When Si substituting for Ru at the Σ3 (112)[1-10] symmetric tilt grain boundary in CsCl-type RuAl (solute coverage 1.15 atoms/nm²) is calculated with PBEsol (remark: not checked against measurements), the segregation energy from the same sort of site in bulk RuAl (negative if bound) at the most stable site is -0.89 eV.